[PBEsol ΔSCF on r2SCAN+rVV10 geometries] bare Cu(111), surface Cu atom (bonded to 9 Cu, and to Ta of the adsorbate; 0.1 Å above the adsorbate-free surface's top heavy atom) beside the adsorbed product of the step Ta(NMe2)5 → Ta(NMe2)4* + NMe2*, coverage 1.14 per nm² (remark: its lab check passed, but had no case like this; the product may have lower forms): core-level Cu 2p3/2 binding energy (from the Fermi level, calibrated to one measured line) = 932.55 eV, core-level Cu 2p3/2 binding-energy shift (relative to the substrate's own line) = -0.26 eV